At the WC level, TlK₂CsCl₄ (P2/m) shows a theoretical smallest direct gap of 4.109 eV.

According to PET-OMAD-S (machine-learned potential), GaInAg₂Te₄ (I-42m) has a volume of 31.6 Å³ per atom.